Al in Fm-3m, (111) cleavage through a layer of substitutional Pb on Al sites, 3.63 Pb per nm² or 1 per 4 primitive cells of the plane, neutral cell, cut between atomic planes 2.30 Å apart | DFT-r2SCAN | unrelaxed separation energy at an opening displacement of 0.25 Å: 0.096 J/m2 | unrelaxed separation energy at an opening displacement of 0.45 Å: 0.250 J/m2 | unrelaxed separation energy at an opening displacement of 0.65 Å: 0.411 J/m2 | unrelaxed separation energy at an opening displacement of 0.9 Å: 0.591 J/m2 | unrelaxed separation energy at an opening displacement of 1.4 Å: 0.864 J/m2 | unrelaxed separation energy at an opening displacement of 2.2 Å: 1.108 J/m2
AlN in P63mc, cleavage through a sheet of interstitial H in the (10-10) plane, wurtzite structure, 1.62 H per nm² or 1 per 4 primitive cells of the plane, neutral cell, cut between atomic planes 1.79 Å apart, with Al and N outermost on both sides | DFT-r2SCAN | unrelaxed separation energy at an opening displacement of 0.25 Å: 0.561 J/m2 | unrelaxed separation energy at an opening displacement of 0.45 Å: 1.381 J/m2 | unrelaxed separation energy at an opening displacement of 0.65 Å: 2.225 J/m2 | unrelaxed separation energy at an opening displacement of 0.9 Å: 3.156 J/m2 | unrelaxed separation energy at an opening displacement of 1.4 Å: 4.438 J/m2 | unrelaxed separation energy at an opening displacement of 2.2 Å: 5.313 J/m2
MgO in Fm-3m, cleavage on the (311) plane, cut between atomic planes 0.63 Å apart, with O outermost on one side and Mg on the other | DFT-r2SCAN | unrelaxed separation energy at an opening displacement of 1.4 Å: 4.939 J/m2 | unrelaxed separation energy at an opening displacement of 1.9 Å: 6.432 J/m2 | unrelaxed separation energy at an opening displacement of 2.6 Å: 7.355 J/m2 | unrelaxed separation energy at an opening displacement of 3.6 Å: 7.797 J/m2
Ru in P63/mmc, (0001) cleavage through a layer of substitutional P on Ru sites, 3.95 P per nm² or 1 per 4 primitive cells of the plane, neutral cell, cut between atomic planes 2.13 Å apart | DFT-r2SCAN | unrelaxed separation energy at an opening displacement of 2.2 Å: 4.346 J/m2 | unrelaxed cleavage energy at full separation: 4.757 J/m2